Simulation summary

[PET-OMat-S (machine-learned potential)] LaPrCl6 (P-6), +0.8% biaxial strain in the (0001) plane: volume = 27.2 Å3/atom